| compound | system | theory | remark | result |
|---|---|---|---|---|
| bare W(110) slab | reaction [C4H9O3P]H* + MoF6 → [C4H9O3P]MoF5* + HF at a full inhibitor layer of butylphosphonic acid (bound by BuPO3H2 → PC4H10O3* + ½ H2; 5.4 per nm²), less one molecule per cell,, 1.48 nm² supercell | optB88-vdW//r2SCAN+rVV10 | not checked against measurements; a higher saddle may lie on the way; an unconfirmed saddle; the reference layer relaxed to a lower form | apparent barrier (transition state vs. separated reactants) -2.28 eV; energy barrier with respect to the adsorbed state 0.95 eV |
| a-HfO<sub>2</sub> (6.7 OH/nm²) | reaction HfCl4 → HfCl3* + Cl* at a full inhibitor layer of benzoic acid (bound by PhCOOH + OH* → C7H5O2* + H2O; 5.0 per nm²), 1.19 nm² supercell | rev-vdW-DF2//r2SCAN+rVV10 | not checked against measurements; a higher saddle may lie on the way; one patch of a glass that a learned potential made | apparent barrier (transition state vs. separated reactants) 2.53 eV; energy barrier with respect to the adsorbed state 2.91 eV; TS energy on the inhibited surface relative to that on the uninhibited surface, each at its best site 4.29 eV |